Computed values

- delafossite CoPtO2, substitutional nickel on the cobalt site (Ni_Co), 14.3% Ni: r²SCAN DOS near E_F (about ±0.4 eV) 0.244 states/eV per atom, spin polarization around the Fermi energy 32.76 %, total magnetic moment per cell 1.795 μB, highest spin moment of any atom 1.465 μB
- rhombohedral Ti3La4O12 (space group R-3, no. 148), substitutional palladium on the titanium site (Pd_Ti) (site 1 of 2), 1 in 6: r²SCAN substitution energy 8.88 eV